[r2SCAN+U] Sr2La3CuFe4O15 in R-3m: total magnetic moment per atom = 0.64 μB per atom
[r2SCAN+U] CsLaCuF6 in Imma: total magnetic moment per atom = 0.00 μB per atom